Simulation summary

PET-MAD-S 1.6 (machine-learned potential) gives CaAlF6 (space group No. 225) (-0.75% uniaxial deformation along [111]) a lowest optical phonon at the zone centre (negative if imaginary) of -48.18 cm⁻¹. r²SCAN gives CuAl2SbSe2 (space group No. 119) a lowest optical phonon at the zone centre (negative if imaginary) of 69.47 cm⁻¹, a mean lattice thermal conductivity at 300 K of 7.091 W/(m K), a lattice thermal conductivity across the c axis at 300 K of 8.180 W/(m K) and a mean lattice thermal conductivity at 300 K with a single isotope of each element of 7.163 W/(m K). GGA-PBEsol predicts that CoTlSi (space group No. 11) has a lowest optical phonon at the zone centre (negative if imaginary) of 54.60 cm⁻¹. PET-MAD-S 1.6 (machine-learned potential) gives ZrAlZn (space group No. 107) a lowest optical phonon at the zone centre (negative if imaginary) of 153.3 cm⁻¹.